Calculated properties

| compound | system | theory | remark | C 1s core ionization energy (relative to the vacuum level of the surface with no adsorbate, calibrated using one experimental peak) [eV] |
|---|---|---|---|---|
| α-cristobalite SiO2(101) with 4.9 single silanols per nm² | C atom (in C3H9OSi; bonded to 3 H and O) of the adsorbed product of the step O-SiMe3* + H2O2 → O-SiMe2(OMe)* + H2O (earlier: SiMe3(NMe2) binds at O-H and loses NMe2 as HNMe2), coverage 0.61 per nm² | HSE06 ΔSCF on r²SCAN+rVV10 geometries | its lab check passed, but had no case like this; the product may have lower forms | 292.25 |